{"formula": "gaseous C2Cl4⁻", "case": "doublet, anion of: tetrachloroethylene", "xc": "ωB97X-D3(BJ)", "energy of zero-point vibrations [eV]": 0.357, "minimum harmonic frequency ω_min [cm^-1]": 41, "highest vibrational frequency in the harmonic approximation [cm^-1]": 1653}
{"formula": "gaseous SeOF3⁻", "case": "singlet, anion of: trifluorooxoselenium", "xc": "ωB97X-D3(BJ)", "energy of zero-point vibrations [eV]": 0.246, "minimum harmonic frequency ω_min [cm^-1]": 181, "highest vibrational frequency in the harmonic approximation [cm^-1]": 1029}
{"formula": "gaseous CH2Cl⁺", "case": "singlet, cation of: chloromethyl radical", "xc": "ωB97X-D3(BJ)", "energy of zero-point vibrations [eV]": 0.692}
{"formula": "gaseous HfH4⁻", "case": "doublet, anion of: hafnium tetrahydride", "xc": "ωB97X-D3(BJ)", "energy of zero-point vibrations [eV]": 0.503, "minimum harmonic frequency ω_min [cm^-1]": 391, "highest vibrational frequency in the harmonic approximation [cm^-1]": 1547}
{"formula": "gaseous MoCp⁺", "case": "triplet, cation of: (cyclopentadienyl)molybdenum", "xc": "ωB97X-D3(BJ)", "energy of zero-point vibrations [eV]": 2.281}
{"formula": "gaseous GaF", "case": "name: gallium monofluoride", "xc": "ωB97X-D3(BJ)", "energy of zero-point vibrations [eV]": 0.038, "ω_harm [cm^-1]": 620}
{"formula": "gaseous WF4Cl", "case": "name: chlorotetrafluorotungsten", "xc": "ωB97X-D3(BJ)", "energy of zero-point vibrations [eV]": 0.282, "minimum harmonic frequency ω_min [cm^-1]": 111, "highest vibrational frequency in the harmonic approximation [cm^-1]": 750}
{"formula": "gaseous SbO2Br", "case": "name: bromodioxoantimony", "xc": "ωB97X-D3(BJ)", "energy of zero-point vibrations [eV]": 0.162}
{"formula": "gaseous hmds", "case": "name: bis(trimethylsilyl)aminyl radical", "xc": "ωB97X-D3(BJ)", "energy of zero-point vibrations [eV]": 6.192}
{"formula": "gaseous NiHBr", "case": "name: bromohydridonickel", "xc": "ωB97X-D3(BJ)", "energy of zero-point vibrations [eV]": 0.158}
{"formula": "gaseous SbH(NHMe)2⁻", "case": "doublet, anion of: hydridobis(methylamido)antimony", "xc": "ωB97X-D3(BJ)", "remark": "the ion is at best metastable", "energy of zero-point vibrations [eV]": 3.045}
{"formula": "gaseous AlMe2(NH2)", "case": "name: amidodimethylaluminium", "xc": "ωB97X-D3(BJ)", "energy of zero-point vibrations [eV]": 2.646}
{"formula": "gaseous ZrF4(py)⁺", "case": "doublet, in loosely held pieces, cation of: tetrafluoro(pyridine)zirconium", "xc": "ωB97X-D3(BJ)", "energy of zero-point vibrations [eV]": 2.631}
{"formula": "gaseous Si(vinyl)4", "case": "name: tetravinylsilane", "xc": "ωB97X-D3(BJ)", "energy of zero-point vibrations [eV]": 4.697}
{"formula": "gaseous CoCp(NH3)⁺", "case": "quartet, cation of: ammine(cyclopentadienyl)cobalt", "xc": "ωB97X-D3(BJ)", "energy of zero-point vibrations [eV]": 3.359}
{"formula": "gaseous ReS⁻", "case": "quintet, anion of: rhenium monosulfide", "xc": "ωB97X-D3(BJ)", "energy of zero-point vibrations [eV]": 0.030, "ω_harm [cm^-1]": 490}
{"formula": "gaseous La(SH)", "case": "name: (sulfanyl)lanthanum", "xc": "ωB97X-D3(BJ)", "energy of zero-point vibrations [eV]": 0.198}
{"formula": "gaseous Ru(CO)2⁺", "case": "doublet, cation of: dicarbonylruthenium", "xc": "ωB97X-D3(BJ)", "energy of zero-point vibrations [eV]": 0.454, "minimum harmonic frequency ω_min [cm^-1]": 110, "highest vibrational frequency in the harmonic approximation [cm^-1]": 2263}
{"formula": "gaseous SeCl(SMe)⁻", "case": "doublet, anion of: chloro(methanethiolato)selenium", "xc": "ωB97X-D3(BJ)", "energy of zero-point vibrations [eV]": 1.087, "minimum harmonic frequency ω_min [cm^-1]": 68, "highest vibrational frequency in the harmonic approximation [cm^-1]": 3154}
{"formula": "gaseous OsOF2", "case": "name: difluorooxoosmium", "xc": "ωB97X-D3(BJ)", "energy of zero-point vibrations [eV]": 0.193}
{"formula": "gaseous SnH3(NiPr2)", "case": "name: (diisopropylamido)trihydridotin", "xc": "ωB97X-D3(BJ)", "energy of zero-point vibrations [eV]": 5.902}
{"formula": "gaseous Cu(N2)⁻", "case": "singlet, anion of: (dinitrogen)copper", "xc": "ωB97X-D3(BJ)", "energy of zero-point vibrations [eV]": 0.159}
{"formula": "gaseous HfCl2(NEtMe)⁺", "case": "singlet, rearranged, cation of: dichloro(ethylmethylamido)hafnium", "xc": "ωB97X-D3(BJ)", "energy of zero-point vibrations [eV]": 3.082}
{"formula": "gaseous AlCl2(OCH2CF3)", "case": "name: dichloro(2,2,2-trifluoroethoxo)aluminium", "xc": "ωB97X-D3(BJ)", "energy of zero-point vibrations [eV]": 1.406}
{"formula": "gaseous AgCl(CO)", "case": "name: carbonylchlorosilver", "xc": "ωB97X-D3(BJ)", "energy of zero-point vibrations [eV]": 0.230, "minimum harmonic frequency ω_min [cm^-1]": 68, "highest vibrational frequency in the harmonic approximation [cm^-1]": 2280}
{"formula": "gaseous BCl2(OiPr)⁻", "case": "doublet, anion of: dichloro(isopropoxy)borane", "xc": "ωB97X-D3(BJ)", "remark": "the ion is at best metastable", "energy of zero-point vibrations [eV]": 2.830}
{"formula": "gaseous MgCp(SH)⁻", "case": "doublet, anion of: (cyclopentadienyl)(sulfanyl)magnesium", "xc": "ωB97X-D3(BJ)", "energy of zero-point vibrations [eV]": 2.502}
{"formula": "gaseous GeHMe2⁺", "case": "singlet, cation of: hydridodimethylgermanium", "xc": "ωB97X-D3(BJ)", "energy of zero-point vibrations [eV]": 2.187}
{"formula": "gaseous AlMe(CF3)⁻", "case": "singlet, anion of: methyl(trifluoromethyl)aluminium", "xc": "ωB97X-D3(BJ)", "energy of zero-point vibrations [eV]": 1.279}
{"formula": "gaseous TeHMe", "case": "name: hydrido(methyl)tellurium", "xc": "ωB97X-D3(BJ)", "energy of zero-point vibrations [eV]": 1.183, "minimum harmonic frequency ω_min [cm^-1]": 162, "highest vibrational frequency in the harmonic approximation [cm^-1]": 3207}
{"formula": "gaseous IrCp(NH3)", "case": "name: ammine(cyclopentadienyl)iridium", "xc": "ωB97X-D3(BJ)", "energy of zero-point vibrations [eV]": 3.336}
{"formula": "gaseous RuCpCl(CO)2", "case": "name: dicarbonylchloro(cyclopentadienyl)ruthenium", "xc": "ωB97X-D3(BJ)", "energy of zero-point vibrations [eV]": 2.846}